Simulation summary

Formula	Space group	Case	Functional	Remark	Result
CuAl₄	R-3m	-	r2SCAN	-	mean density of states in a window of roughly ±0.2 eV centred on EF 0.348 states/eV per atom
Ti2VMo2	R-3m	(0001) surface, 13.5 Å film	HSE06	-	mean density of states in a window of roughly ±0.2 eV centred on EF 0.823 states/eV per atom
TaMo₅	P-3m1	-	BEEF-vdW	-	mean density of states in a window of roughly ±0.2 eV centred on EF 0.547 states/eV per atom
Y6Al2N	Fm-3m	-	LDA	-	mean density of states in a window of roughly ±0.2 eV centred on EF 0.723 states/eV per atom
RuNi₄	Immm	-	r2SCAN	-	mean density of states in a window of roughly ±0.2 eV centred on EF 1.429 states/eV per atom
VMn₅Ga₄ (110)	P4/mmm	4.0 Å film	r2SCAN	doubtful	mean density of states in a window of roughly ±0.2 eV centred on EF 0.606 states/eV per atom; spin polarization ratio near the Fermi energy -29.80 %; maximum atom-resolved spin moment 3.913 Bohr magnetons
ZrMnGe	I4/mmm	(100) surface, 11.3 Å film	r2SCAN	-	mean density of states in a window of roughly ±0.2 eV centred on EF 0.667 states/eV per atom; spin polarization ratio near the Fermi energy -2.79 %; maximum atom-resolved spin moment 4.292 Bohr magnetons
La2NiAu2	C2/m	(010) surface, 6.0 Å film	r2SCAN	-	mean density of states in a window of roughly ±0.2 eV centred on EF 0.757 states/eV per atom
NbRu₅ (100)	Cmmm	3.8 Å film	optB86b-vdW	-	mean density of states in a window of roughly ±0.2 eV centred on EF 1.628 states/eV per atom
Sc₄PdNi₂Zn	R-3m	-	HSE06	-	mean density of states in a window of roughly ±0.2 eV centred on EF 0.585 states/eV per atom
Mn₂Pt₆Ni (001)	Fmmm	11.6 Å film	SOGGA	not the ground state	mean density of states in a window of roughly ±0.2 eV centred on EF 1.085 states/eV per atom; spin polarization ratio near the Fermi energy 34.03 %; maximum atom-resolved spin moment 3.777 Bohr magnetons
NaO3	Imm2	-	HSE06	-	mean density of states in a window of roughly ±0.2 eV centred on EF 0.212 states/eV per atom; average Fermi velocity 3.517 10⁵ m/s
V₂Al₃	-	thin (100)-oriented layer, about 9 Å thick ({310} on the underlying cubic axes), with Ga for the outermost Al	MS0	-	mean density of states in a window of roughly ±0.2 eV centred on EF 0.684 states/eV per atom
Sr2TcO4	I4/mmm	(001) surface, 19.2 Å film	r2SCAN+rVV10	-	mean density of states in a window of roughly ±0.2 eV centred on EF 0.316 states/eV per atom
ZnIn5Ga4	C2/m	-	HSE06	doubtful	mean density of states in a window of roughly ±0.2 eV centred on EF 0.334 states/eV per atom
CaIn₂Ga₂ (100)	I4/mmm	9.1 Å film	PBEsol	-	mean density of states in a window of roughly ±0.2 eV centred on EF 0.460 states/eV per atom
L12 Fe₃Ni (111)	Pm-3m	4.0 Å film	WC	-	mean density of states in a window of roughly ±0.2 eV centred on EF 1.159 states/eV per atom; spin polarization ratio near the Fermi energy -68.43 %; maximum atom-resolved spin moment 2.693 Bohr magnetons
ThPt2	I4/mmm	(001) surface, 21.5 Å film	HSE06	-	mean density of states in a window of roughly ±0.2 eV centred on EF 0.266 states/eV per atom
Cr2Mn	P-3m1	(10-11) surface, 9.9 Å film	HSE06	-	mean density of states in a window of roughly ±0.2 eV centred on EF 0.856 states/eV per atom
Ti₂VC	P6₃/mmc	-	HSEsol	-	mean density of states in a window of roughly ±0.2 eV centred on EF 0.718 states/eV per atom
V₂W (10-10)	P-3m1	3.7 Å film	r2SCAN	-	mean density of states in a window of roughly ±0.2 eV centred on EF 1.188 states/eV per atom
Mg₇InSn₂ (100)	I4/mmm	9.6 Å film	LDA	-	mean density of states in a window of roughly ±0.2 eV centred on EF 0.331 states/eV per atom
Rh2Co	-	(0001) film, about 13 Å thick ({111} on the underlying cubic axes), with Ag for the outermost Rh	LDA	-	mean density of states in a window of roughly ±0.2 eV centred on EF 1.113 states/eV per atom; spin polarization ratio near the Fermi energy -21.92 %; maximum atom-resolved spin moment 1.746 Bohr magnetons
Ti₃Sb (100)	I4/mcm	10.4 Å film	LDA	-	mean density of states in a window of roughly ±0.2 eV centred on EF 1.295 states/eV per atom